crystal	space group	system	method	result	measured
BeO	P42/mnm	Si substituting for Be, 1 in 16	r2SCAN	strong-absorption edge at α = 10 × 10⁴ cm⁻¹ 4.032 eV; reflectance (589 nm) 7.935 %; real part of the complex refractive index at 589 nm 1.784; k (589 nm) 0.000; real part of the complex refractive index at 193 nm 1.831; k (193 nm) 0.047	-
Ag$_4$Hg$_2$SiGeS$_8$	Pm	-	PBEsol	strong-absorption edge at α = 10 × 10⁴ cm⁻¹ 2.001 eV; reflectance (589 nm) 28.36 %; real part of the complex refractive index at 589 nm 3.178; k (589 nm) 0.538; real part of the complex refractive index at 193 nm 2.100; k (193 nm) 1.712	-
AgLiCdSiSe$_4$	I-4	-	PBEsol	strong-absorption edge at α = 10 × 10⁴ cm⁻¹ 2.306 eV; reflectance (589 nm) 27.08 %; real part of the complex refractive index at 589 nm 3.143; k (589 nm) 0.280; real part of the complex refractive index at 193 nm 2.214; k (193 nm) 1.812	-
Sr$_3$Al$_3$Ge$_2$NbO$_{14}$	P321	-	HSE06	strong-absorption edge at α = 10 × 10⁴ cm⁻¹ 5.603 eV; reflectance (589 nm) 7.960 %; real part of the complex refractive index at 589 nm 1.786; k (589 nm) 0.000; real part of the complex refractive index at 193 nm 2.040; k (193 nm) 0.442	-
NaTeAsO$_5$	P-1	-	LC-ωPBE	strong-absorption edge at α = 10 × 10⁴ cm⁻¹ 10.01 eV; reflectance (589 nm) 5.485 %; real part of the complex refractive index at 589 nm 1.612; k (589 nm) 0.000; real part of the complex refractive index at 193 nm 1.721; k (193 nm) 0.000	-
Rh$_4$Bi$_3$PS$_4$	R3	-	PBEsol	strong-absorption edge at α = 10 × 10⁴ cm⁻¹ 0.973 eV; reflectance (589 nm) 50.72 %; real part of the complex refractive index at 589 nm 4.127; k (589 nm) 2.686; real part of the complex refractive index at 193 nm 1.563; k (193 nm) 1.749	-
Al$_2$Ga$_4$AsP$_5$	P1	-	r2SCAN	strong-absorption edge at α = 10 × 10⁴ cm⁻¹ 3.063 eV; reflectance (589 nm) 29.11 %; real part of the complex refractive index at 589 nm 3.343; k (589 nm) 0.001; real part of the complex refractive index at 193 nm 1.558; k (193 nm) 2.955	-
BaLaCuS3	Cmcm	-	r2SCAN	strong-absorption edge at α = 10 × 10⁴ cm⁻¹ 3.115 eV; reflectance (589 nm) 21.95 %; real part of the complex refractive index at 589 nm 2.762; k (589 nm) 0.046; real part of the complex refractive index at 193 nm 2.169; k (193 nm) 1.534	-
YScS3	Cmcm	-	HSE06	strong-absorption edge at α = 10 × 10⁴ cm⁻¹ 3.268 eV; reflectance (589 nm) 24.05 %; real part of the complex refractive index at 589 nm 2.925; k (589 nm) 0.005; real part of the complex refractive index at 193 nm 2.427; k (193 nm) 1.885	-
Ra$_2$NaAg$_3$Si$_2$S$_8$	P2	-	PBEsol	strong-absorption edge at α = 10 × 10⁴ cm⁻¹ 2.880 eV; reflectance (589 nm) 22.45 %; real part of the complex refractive index at 589 nm 2.801; k (589 nm) 0.012; real part of the complex refractive index at 193 nm 2.235; k (193 nm) 1.672	-
Ba$_3$SrSnS$_5$	Cm	-	r2SCAN	strong-absorption edge at α = 10 × 10⁴ cm⁻¹ 1.890 eV; real part of the complex refractive index at 193 nm 2.021; k (193 nm) 1.308	-
scandium tantalate	P2/m	-	HSE06+D3(BJ)	strong-absorption edge at α = 10 × 10⁴ cm⁻¹ 5.688 eV; reflectance (589 nm) 11.92 %; real part of the complex refractive index at 589 nm 2.055; k (589 nm) 0.000; real part of the complex refractive index at 193 nm 2.885; k (193 nm) 0.967	-
B$_8$C$_4$SeS$_3$	C2	-	DD-r²SCANH	strong-absorption edge at α = 10 × 10⁴ cm⁻¹ 4.925 eV; reflectance (589 nm) 21.75 %; real part of the complex refractive index at 589 nm 2.748; k (589 nm) 0.000; real part of the complex refractive index at 193 nm 4.072; k (193 nm) 0.752	-
Sb2OS2	Cmc21	-	TASK	strong-absorption edge at α = 10 × 10⁴ cm⁻¹ 2.478 eV; reflectance (589 nm) 29.95 %; real part of the complex refractive index at 589 nm 3.414; k (589 nm) 0.103; real part of the complex refractive index at 193 nm 1.747; k (193 nm) 2.096	Sb2OS2 (kermesite, P-1): refractive index 2.75 (at 589 nm, anisotropic crystal)
Cd$_2$Zn$_4$S$_3$Se$_3$	Cm	-	r²SCAN+rVV10	strong-absorption edge at α = 10 × 10⁴ cm⁻¹ 3.217 eV; reflectance (589 nm) 21.87 %; real part of the complex refractive index at 589 nm 2.748; k (589 nm) 0.149; real part of the complex refractive index at 193 nm 2.379; k (193 nm) 2.197	-
Sr2Sc2Ag2Te3Se3	Amm2	-	r²SCANh	strong-absorption edge at α = 10 × 10⁴ cm⁻¹ 2.489 eV; reflectance (589 nm) 28.34 %; real part of the complex refractive index at 589 nm 3.274; k (589 nm) 0.091; real part of the complex refractive index at 193 nm 1.968; k (193 nm) 1.860	-